Simulation summary

formula  functional  shortest nearest-neighbor distance across the interface [Å]  interface dipole Δ [eV]
P63/mmc Be(0001) on I-42d AgGaTe2(110)  r2SCAN+rVV10  2.35  1.03